With PBEsol, we obtain for Ti2Pd5 (C2/c) an E_form of -0.58 eV atom⁻¹.
Calculations on FrNa2LiCu2P2 (C2/m) with PBEsol yield an E_form of -0.33 eV atom⁻¹.
With HSE06, we obtain for Sr4Pd8BiSb3 (Fmm2) (remark: doubtful: it includes the strain energy of another functional's geometry) an E_form of -0.91 eV atom⁻¹.
Calculations on MgNi2In4 (R-3m) with WC (remark: doubtful: it includes the strain energy of another functional's geometry) yield an E_form of -0.05 eV atom⁻¹.